Calculated properties

Formula; System; Theory; Theoretical smallest direct gap [eV]; measured
ZnTe; -1.5% biaxial strain in the (001) plane; LDA (VWN); 1.010; unstrained ZnTe (F-43m): band gap = 2.3 eV (bulk)